Relaxed structures from a DFT study of the aqueous cleavage of the Si-Ge bond of Si(GeH3)(OH)2-GeH3 (a cluster model of SiGe) by HF; no further explicit waters

They can include metastable forms and fragments. Learned potentials proposed many of the starting structures.

The reactants' complex (1 F, 2 Ge, 9 H, 2 O and 1 Si atoms, singlet), relaxed in B3LYP-D4 in a continuum of water:
15
pbc="F F F"
O -1.12 1.39 -1.131
Si -0.307 0.217 -0.285
O 0.96 -0.396 -1.216
Ge 0.76 1.322 1.542
Ge -1.773 -1.594 0.269
F 3.371 0.277 -1.261
H -1.768 1.125 -1.804
H 2.43 0.021 -1.241
H 1.664 2.463 1.035
H -0.303 1.913 2.488
H 1.62 0.318 2.332
H -1.01 -2.689 1.041
H -2.935 -1.092 1.149
H -2.364 -2.22 -1.012
H 0.774 -1.056 -1.904

The products' complex (1 F, 2 Ge, 9 H, 2 O and 1 Si atoms, singlet), relaxed in B3LYP-D4 in a continuum of water:
15
pbc="F F F"
O 0.055 -2.367 -2.306
Si 0.183 -1.331 -1.045
O -1.011 -1.841 -0.051
Ge 0.123 0.973 -1.639
Ge -0.139 1.072 2.605
F 1.609 -1.62 -0.316
H 0.649 -2.267 -3.066
H -1.377 0.699 1.768
H 1.069 1.215 -2.831
H -1.31 1.356 -2.049
H 0.566 1.849 -0.456
H 1.06 0.232 2.136
H -0.422 0.784 4.091
H 0.169 2.567 2.418
H -1.224 -1.32 0.74

An intermediate (1 F, 2 Ge, 9 H, 2 O and 1 Si atoms, singlet), relaxed in B3LYP-D4 in a continuum of water:
15
pbc="F F F"
O -1.464 0.791 0.619
Si -0.543 -0.459 0.497
O 0.381 -0.932 1.753
Ge -1.063 -2.298 -0.924
Ge 1.752 1.387 -0.859
F -1.428 2.754 1.995
H -1.434 1.911 1.414
H 0.591 -0.32 2.478
H -1.523 -1.718 -2.268
H -2.185 -3.112 -0.262
H 0.208 -3.143 -1.091
H 3.058 0.754 -1.343
H 0.996 2.188 -1.919
H 1.85 2.079 0.502
H 0.803 0.117 -0.593
